First-principles data

Within Stillinger-Weber (force field), ordered Hg0.4Cd0.6S0.8Se0.2 (No. 160) (+3% (0001) biaxial strain) is found to have a lowest optical phonon frequency at Γ (imaginary shown as negative) of 38.38 cm^-1.
Within PBEsol, Cl6CsInKLu (No. 146) (fixed CsKScInCl6 cell) is found to have a lowest optical phonon frequency at Γ (imaginary shown as negative) of 35.25 cm^-1, an average high-frequency dielectric constant of 3.289, a directionally averaged long-wavelength refractive index of 1.813 and a double refraction (ne − no) of -0.034.
Within PBEsol, AsIn6NP4 (No. 156) (at p = 1 GPa) is found to have a lowest optical phonon frequency at Γ (imaginary shown as negative) of 29.87 cm^-1.
CsRbCa2Bi2 (P4mm) was studied in PBEsol, where its lowest optical phonon frequency at Γ (imaginary shown as negative) equals 42.90 cm^-1.
Within rVV10, NbSe2Cl2 (C2/m) is found to have a lowest optical phonon frequency at Γ (imaginary shown as negative) of 70.08 cm^-1.
Within SevenNet-l3i5 (machine-learned potential), B3W2 (No. 44) is found to have a lowest optical phonon frequency at Γ (imaginary shown as negative) of 87.26 cm^-1.
Al3Ir2Rh (No. 65) (+2% (001) biaxial strain) was studied in PBEsol, where its lowest optical phonon frequency at Γ (imaginary shown as negative) equals 101.9 cm^-1.
Within PBEsol, Ga3Mg2Ru (No. 166) (-3% (0001) biaxial strain, out-of-plane dimension fixed) is found to have a lowest optical phonon frequency at Γ (imaginary shown as negative) of 49.72 cm^-1.
Within HSE06, BS3Y (No. 12) (+2.25% (001) biaxial strain, out-of-plane dimension fixed) is found to have a lowest optical phonon frequency at Γ (imaginary shown as negative) of 98.06 cm^-1.
Within Stillinger-Weber (force field), CdHg2SSeTe (No. 4) is found to have a lowest optical phonon frequency at Γ (imaginary shown as negative) of 48.83 cm^-1.
Within optB88-vdW, CdCl6K2Sr (No. 225) is found to have a lowest optical phonon frequency at Γ (imaginary shown as negative) of -72.69 cm^-1.
Within PET-OMAD-S (machine-learned potential), Cu3VS3Te (R3m) is found to have a lowest optical phonon frequency at Γ (imaginary shown as negative) of 81.09 cm^-1.
Within WC, RhSn (No. 194) is found to have a lowest optical phonon frequency at Γ (imaginary shown as negative) of 142.8 cm^-1.
BiK3O9Ta2 (No. 164) (+0.75% (0001) biaxial strain) was studied in HISS, where its lowest optical phonon frequency at Γ (imaginary shown as negative) equals 144.5 cm^-1.
As2HfNa2 (No. 164) was studied in PBEsol, where its lowest optical phonon frequency at Γ (imaginary shown as negative) equals 98.83 cm^-1.
Within PBEsol, AuSb2Sn (No. 65) (at p = 1 GPa) is found to have a lowest optical phonon frequency at Γ (imaginary shown as negative) of 61.53 cm^-1.
Within SevenNet-0 (machine-learned potential), CaY2InS (P4/mmm) (on the lattice of CaLa2InS) is found to have a lowest optical phonon frequency at Γ (imaginary shown as negative) of -35.32 cm^-1.
Within PBEsol, AgTlS2 (P-4m2) is found to have a lowest optical phonon frequency at Γ (imaginary shown as negative) of 35.01 cm^-1.
Within r2SCAN, Ba4Ge3O10 (No. 139) (under uniaxial strain of +1.5% in the [110] direction) is found to have a lowest optical phonon frequency at Γ (imaginary shown as negative) of 64.02 cm^-1.
Within PBEsol, Ag2SnTe4Zn (No. 121) is found to have a lowest optical phonon frequency at Γ (imaginary shown as negative) of 33.61 cm^-1, an average lattice thermal conductivity at 300 K of 2.323 W/m·K, a phonon thermal conductivity κph in the plane normal to c at 300 K of 2.439 W/m·K, a lattice thermal conductivity κL along c at 300 K of 2.090 W/m·K and an orientation-averaged phonon thermal conductivity at 300 K for isotopically pure material of 2.340 W/m·K.
Within PET-OMat-S (machine-learned potential), ordered Ga0.8Al0.2P (No. 44) is found to have a lowest optical phonon frequency at Γ (imaginary shown as negative) of 81.24 cm^-1, an average lattice thermal conductivity at 300 K of 42.47 W/m·K and an orientation-averaged phonon thermal conductivity at 300 K for isotopically pure material of 43.68 W/m·K.
Br6CdSi (No. 148) was studied in r2SCAN+D3(BJ)-ATM, where its lowest optical phonon frequency at Γ (imaginary shown as negative) equals 51.28 cm^-1, its average high-frequency dielectric constant equals 4.803 and its directionally averaged long-wavelength refractive index equals 2.192.
La2PtPdP2 (P-6m2) (-1% biaxial strain in the (0001) plane) was studied in PBEsol, where its lowest optical phonon frequency at Γ (imaginary shown as negative) equals 30.18 cm^-1.
WC-type NNb (No. 187) (shear strain of +4.5% between the [11-20] and [1-100] directions) was studied in r2SCAN, where its lowest optical phonon frequency at Γ (imaginary shown as negative) equals 512.5 cm^-1.